DFT results

## Mn7Cs2Sb4Te2 in Cmm2
r²SCAN+rVV10 results
formation energy: -0.5 eV/atom

## OsRb2O4 in P63/mcm
r2SCAN results
formation energy: -1.5 eV/atom